## USeS in Pnma, No. 62
GGA-PBEsol results
ΔE(f → empty bands) in the Hubbard-I limit: 4.4 eV